r2SCAN+rVV10 gives a surface In atom (bonded to 4 O, and to Cl of the adsorbate; 0.8 Å below the adsorbate-free surface's top heavy atom) beside reacted TiCl4 (split into Cl3Ti (on In and O) and Cl (on In)) on clean bixbyite In2O3(111) surface (coverage 0.56 per nm²) (remark: other products may be lower) a shortest bond length In-O of 2.09 Å, a longest bond length In-O of 2.18 Å and a bond length In-Cl (to the adsorbate) of 2.63 Å.